According to DFT (LDA), Ga(In) in Mg₂Ag₂In (P4/mbm) (sublattice concentration 1/6) (remark: doubtful: it includes the strain energy of another functional's geometry) has a substitution energy of 0.31 eV.